Calculated properties

We ran HSE06 on the (010) surface of Ca5ZnO6 [C2/m] (10.0 Å film) and found that its ionisation energy is 4.25 eV. We ran HSEsol on the (110) face of monoclinic rubidium chromium chloride (RbCrCl3) [C2/c] (thickness t = 12.0 Å) (remark: not the ground state) and found that its ionisation energy is 5.32 eV. We ran MS-B86bl on the (11-20) face of rhombohedral CdGaAsS [R3m] (thickness t = 16.2 Å) and found that its ionisation energy is 5.27 eV. When the (010) face of monoclinic Cs2OsO2F4 [C2/m] (thickness t = 9.5 Å) is calculated with HSE06, the ionisation energy is 6.19 eV. When the (11-20) face of rhombohedral In5NP3As [R3m] (thickness t = 4.1 Å) is calculated with TM, the ionisation energy is 5.43 eV. When the (010) surface of CsNa2H2F [Immm] (4.6 Å film) is calculated with r2SCAN, the ionisation energy is 4.37 eV. We ran optPBE-vdW on the (100) face of orthorhombic cadmium zinc selenide (CdZnSe2) [Pmn21] (thickness t = 4.1 Å) and found that its ionisation energy is 6.14 eV. When the (010) face of orthorhombic ZnSiO3 (zinc metasilicate) [Pnc2] (thickness t = 7.2 Å) is calculated with r2SCAN, the ionisation energy is 6.94 eV.